When GaAc2LaN3 (space group R-3m, #166) is calculated with r2SCAN, the theoretical density is 7.53 g/cm³, the decomposition energy (negative if stable) is 33 meV per atom, the cohesive energy per atom is 5.25 eV atom⁻¹ and the density of states at the Fermi level is 0.06 per eV per atom.
We ran r2SCAN+rVV10 on K4H3N7O21 (space group P1, #1) and found that its theoretical density is 2.12 g/cm³, its decomposition energy (negative if stable) is 25 meV per atom and its cohesive energy per atom is 3.80 eV atom⁻¹.